Computed values

⅓ CN + ⅓ NC + ⅓ P on the C face of 3C-SiC(111) at −2.5% strain; LDA; reaction energy for surface grafting: 0.485 eV per site; surface ionization potential: 10.1 eV; electron affinity χ: 8.98 eV
CaLaNi4 (F-43m); r²SCAN; enthalpy of formation: -0.20 eV per atom
Ba<sub>2</sub>In<sub>3</sub>LuO<sub>8</sub> (Pmc2<sub>1</sub>); DD-r²SCANH with spin-orbit coupling; DD-r²SCANH direct–fundamental gap difference E<sub>g</sub>,dir − E<sub>g</sub>: 0.06 eV
LaSeI (R-3m); HSE06+D3; magnetic moment: 0.00 μ_B/atom